Computed values

crystal	symmetry	method	remark	total energy minus that of the C222 configuration in which 100% of pairs are unlike [meV atom⁻¹]
TiAg2K2S4	P1	OFR2	doubtful: it includes the strain energy of another functional's geometry	103.8